A Hg substitutional on Ga (site 1 of 3) in m-GaTe (Hg doping level: 16.7%) was studied in r²SCAN+D3(BJ)-ATM (remark: doubtful), where its net spin moment of the cell equals 0.167 μB and its largest spin moment on one atom equals 0.101 μB.
Within DFT-r2SCAN, a (10-11)-oriented GaSb surface in R-3m, No. 166 (11.1 Å slab) is found to have a work function of 4.61 eV. As measured, GaSb (zincblende, F-43m) has a work function of 4.76 eV.
The neutral H interstitial in Sr3Al2SnO9 in P-3m1, No. 164 (45-atom supercell, referenced to the pure elements) was studied in r²SCAN-L (remark: doubtful: it includes the strain energy of another functional's geometry), where its formation energy equals -1.35 eV.
Within SOGGA, a (010)-oriented double perovskite MgLa2RhO6 surface (11.2 Å slab) is found to have a work function of 4.83 eV.
Within DFT-HSE06, a N substitutional on C (site 4 of 4) in Ta7NbC4 in P3m1, No. 156 (1-in-16 replacement) (remark: doubtful: it includes the strain energy of another functional's geometry) is found to have a substitution energy of -0.72 eV.
Within r²SCAN+D3(BJ), a neutral As antisite on the Zn site in CaZnAsH in R-3m, No. 166 (56-atom supercell, referenced to the pure elements) is found to have a formation energy of 2.31 eV.
a (100)-oriented MgLa2Y surface in C2/m, No. 12 (10.5 Å slab) was studied in DFT-PBEsol, where its work function equals 3.14 eV.
Within DFT-HSE06, a neutral Ca-on-Pt antisite (next to 3 Ca, 2 Ga and 4 Sn) in Ca2Pt2GaSn3 in Cm (32-atom cell, from the pure elements) (remark: doubtful: it includes the strain energy of another functional's geometry) is found to have a formation energy of 3.44 eV.